compound	space group	system	theory	remark	density of states within about 0.2 eV of the Fermi level [states/eV per atom]
BaNiSb	P213	(001) surface, 3.4 Å film	r2SCAN	doubtful	0.912